1. InFe$_3$O$_6$ (R3): r2SCAN+rVV10 magnetic moment per atom 0.50 μB per atom
2. Hf$_4$IrNi (F-43m): DFT-PBE magnetic moment per atom 0.00 μB per atom
3. Mg7CuO8 (P2/m): r2SCAN+rVV10 magnetic moment per atom 0.06 μB per atom
4. Na2NiO6 (R-3): DFT-PBE magnetic moment per atom 0.11 μB per atom
5. Mn2FePtNi4 (Pmm2), +1.5% biaxial strain in the (010) plane: DFT-PBEsol magnetic moment per atom 1.27 μB per atom
6. Mn2Co3Pt (Cmmm): DFT (LDA) magnetic moment per atom 1.51 μB per atom
7. Co$_3$Sn$_2$S$_2$ (R-3m), spins alternating (0001) planes: DFT-r2SCAN magnetic moment per atom 0.00 μB per atom [expt.: Co3Sn2S2 (shandite, R-3m): saturation moment per atom = 0.13 μB]
8. TiFeO3 (R3c), +2.25% biaxial strain in the (0001) plane: DFT-PBEsol magnetic moment per atom 0.80 μB per atom